Calculated properties

- Ti-doped Σ9 (221)[1-10] symmetric tilt grain boundary of fcc Ir, one impurity atom per 0.89 nm²: r2SCAN (remark: not checked against measurements) free-surface segregation energy from a substitutional site in bulk Ir (negative if bound) (solute at its most stable site on either fracture surface) -0.58 eV
- bare Au(111) surface, ordered monolayer of the carboxylic acid C7H6O2 (R-COOH → RCOO* + ½ H2, R = phenyl), 4.58 molecules per square nanometre, with 2 in the computational cell: rev-vdW-DF2 (remark: this kind of calculation missed its lab check; such changes were mostly too negative; without the herringbone reconstruction) change in work function on coating -1.09 eV
- α-Al2O3 in R-3c, C on O's site next to La on Al's site, charge +1, spin 1/2, about C1 symmetry, nucleus: Al with 6 O at 1.83 to 2.03 Å, 2.53 Å from the atom with the most spin: HSE06 (remark: this charge is never the stable one) net spin on the atom (in its Voronoi cell) 0.005 electrons, net s spin on the atom (in its PAW sphere) 0.002 electrons, net p spin on the atom (in its PAW sphere) 0.001 electrons, net d spin on the atom (in its PAW sphere) 0.001 electrons
- the reaction CH3CH2OH* → CH3CHOH* + H* on Ru(0001) precovered with 1.9 (MeCp) per nm², 1.59 nm² cell: RPBE//rev-vdW-DF2 (remark: any barrier to entering the layer is left out) energy of the transition state relative to the gas-phase reactant 1.18 eV
- beta-silicon nitride in P6<sub>3</sub>/m, no. 176, defect pair of Al at the Si position and Al at the Si position (Al<sub>Si</sub>–Al<sub>Si</sub>), ground-state configuration in each charge state: HSE06 (remark: not checked against measurements) relaxation volume (charge 0) 6.7 Å³, slope of the formation energy with tensile biaxial strain in the (001) plane (charge 0) -304 meV/%, slope of the formation energy with tensile strain under uniaxial stress along [100] (charge 0, minimum over orientations) -113 meV/%, slope of the formation energy with tensile strain under uniaxial stress along [100] (charge 0, maximum over orientations) -71 meV/%
- MgZnSe<sub>2</sub> in P-4m2, no. 115, Cu at the Mg position (Cu<sub>Mg</sub>), ordered phase of the alloy: DD-RSH-CAM distance from the Cu atom to its nearest neighbour, Se (charge +2) 2.35 Å, displacement of the Cu atom from the lattice site (charge +2) 0.55 Å, distance from the Cu atom to its nearest neighbour, Se (charge 0) 2.45 Å, displacement of the Cu atom from the lattice site (charge 0) 0.02 Å, distance from the Cu atom to its nearest neighbour, Se (charge -1) 2.47 Å, displacement of the Cu atom from the lattice site (charge -1) 0.01 Å
- Ru2Al3 in I4/mmm, Re migration by the vacancy mechanism, on Ru's site, paired with a vacancy of Ru, rich limits set by the pure elements or spontaneous vacancies, ignoring other compounds: RPBE on r2SCAN geometries (remark: the same calculation in r2SCAN missed its lab check; diffusion in real samples may be far faster) activation energy of diffusion with equilibrium vacancies (Ru-rich) 4.90 eV, activation energy of diffusion with equilibrium vacancies (Al-rich) 3.21 eV
- hydrolytic cleavage of the zirconium–oxygen bond of the ZrO<sub>2</sub> model compound Zr(OH)<sub>3</sub>-OZr(OH)<sub>3</sub> by H<sub>3</sub>O⁺ in aqueous acid, hydrolysis in 1 M etchant with 4 extra explicit solvent waters: ωB97M-V/SMD//B3LYP-D4 (remark: this method missed its lab check; includes the metal's uptake of water; the metal may hold too few waters; forms with a further bridge, which can be much lower, were left out) Gibbs energy of the reactant complex relative to the separated reactants (25 °C) -129.2 kJ/mol, Gibbs energy of the transition state relative to the separated reactants (Zr-O breaks, 25 °C) -74.1 kJ/mol, Gibbs energy of the product complex relative to the separated reactants (25 °C) -111.0 kJ/mol
- Mo2C in Pbcn, cleavage on the (001) plane, ζ-Fe2N-type structure, axes a < c < b, a cut that shares one atomic plane's atoms between the two sides, with C outermost on both sides: r2SCAN+rVV10 on r2SCAN geometries (remark: not checked against measurements; this cut was chosen for its relaxed work, and a flat one may break fewer bonds) rigid work of separation (both faces together, unrelaxed) 8.15 J/m², peak traction (in rigid separation, estimated at r2SCAN's peak opening) 52.4 GPa
- amorphous In-Ga-Zn oxide (In:Ga:Zn = 1:3:2), O atom (bonded to 2 Ga and 1 Zn; 2.87 Å from the defect) at an O vacancy holding two H (charge 0; as two H on metals; the missing O was bonded to 1 Ga and 3 Zn; nearest metals Zn at 1.7 Å, Zn at 2.0 Å, Ga at 2.3 Å, Zn at 2.9 Å and Ga at 3.2 Å): r2SCAN (remark: not checked against measurements; a learned potential made the glass; with the core hole its sign may differ) initial-state O 1s binding-energy shift (relative to its element's mean in the defect-free film) -0.35 eV, initial-state O 1s binding-energy shift (relative to the same atom without the defect) 0.25 eV
- the gas-phase dissociative ionization e⁻ + HfCl3(SMe) → HfCl3 + SMe⁺ (rearranged) + 2 e⁻: PBE0-D3(BJ)//ωB97X-D3(BJ) (remark: not checked against measurements) thermochemical threshold energy at 0 K 11.82 eV
- amorphous 4:1:1 indium-gallium-zinc oxide, O atom (bonded to 2 In and 2 Ga; 2.62 Å from the defect) at interstitial H (charge -1; as H on metal; nearest metals Zn at 1.6 Å, In at 1.9 Å, Ga at 2.8 Å, In at 2.9 Å and Ga at 3.0 Å): LAK on r2SCAN geometries (remark: such values missed their lab check; a learned potential made the glass; usually not the lowest form at this charge; includes a lasting rearrangement of the glass; the sign means little, as η is near 1) quadrupole coupling C_Q of ¹⁷O -3.63 MHz
- BH<sub>2</sub> adsorbed on Rh(211) precovered with 1.7 hfac per nm², 1.78 nm² cell, hfac: hexafluoroacetylacetonate: RPBE//rev-vdW-DF2 (remark: the same calculation in rev-vdW-DF2 missed its lab check on clean surfaces; the layer has a lower arrangement that the search missed; the search may have missed a lower arrangement of the layer; the clean surface's cell may differ in width) change in adsorption energy from the clean surface (positive if weaker) 0.24 eV
- In-Ga-O in the amorphous phase (In:Ga at. ratio 1:2), Ga atom (bonded to 4 O; to 5 O without the defect; 2.82 Å from the defect) at interstitial H (charge -1; as H on metal; nearest metals Ga at 1.6 Å, In at 2.1 Å, Ga at 2.8 Å, Ga at 2.8 Å and Ga at 2.8 Å): r2SCAN (remark: not checked against measurements; a learned potential made the glass; usually not the lowest form at this charge; without the cell's charged background, about 0.2 eV higher per unit of positive charge; with the core hole its sign may differ) initial-state Ga 1s binding-energy shift (relative to its element's mean in the defect-free film) 0.03 eV, initial-state Ga 1s binding-energy shift (relative to the same atom without the defect) -0.10 eV
- gas-phase dissociative ionization e⁻ + Ti(NMe2)2(OH) → Ti(NMe2)(OH) + NMe2⁺ (rearranged) + 2 e⁻: PBE0-D3(BJ)//ωB97X-D3(BJ) (remark: not checked against measurements) thermochemical threshold energy at 0 K 9.33 eV
- SiH3(NMe2) adsorbed on a free monolayer of MoSe2, molecularly adsorbed at 0.66 per nm²: rev-vdW-DF2//r2SCAN+rVV10 (remark: not checked against measurements) adsorption energy (negative if bound) -0.42 eV